Simulation summary

Formula & Symmetry & System & Functional & Remark & Result \\
\hline
AuC2K & P42/mmc, no. 131 & (001) plane strained biaxially by -2.4% & DFT (PBEsol) & - & lowest optical phonon frequency at Γ (imaginary shown as negative) 25.51 cm-1; orientationally averaged electronic relative permittivity εr,∞ 4.621; static refractive index n(0) averaged over directions 2.150; birefringence n∥ − n⊥ relative to the optic axis -0.517 \\
AsBi4GaIn4 & R3m, no. 160 & - & hybrid DFT (HSE06) & doubtful: it includes the strain energy of another functional's geometry & enthalpy of formation -0.1 eV per atom \\
CdSnZn2Te4 & C2/m & +3% biaxial strain in the (010) plane & DFT (r2SCAN) & without LO-TO splitting & highest-frequency Γ mode without LO–TO splitting 138 cm-1 \\
ordered W0.25Mo0.75Te2 & Imm2, no. 44 & (010) plane strained biaxially by +3% & rVV10 & - & strain energy Es 19.29 meV atom⁻¹; average in-plane stress (tensile positive) 3.720 GPa \\
HgPbSe2 & P-4m2 & +3% biaxial strain in the (110) plane & LDA+SOC & - & calculated electronic band gap 0.0 eV \\
Cd2HgMgO4 & R3m, no. 160 & - & PET-OMat-S (machine-learned potential) & - & lowest optical phonon frequency at Γ (imaginary shown as negative) 22.80 cm-1 \\
CdSSe2Zn2 & I-4m2, no. 119 & cell parameters taken from MgZn2SSe2 & DD-r2SCANH & - & calculated smallest direct gap 2.522 eV \\
As2CdP2Sr4Zn & Pm, no. 6 & - & DFT (r2SCAN) & - & cell volume per atom 29 Å³ per atom \\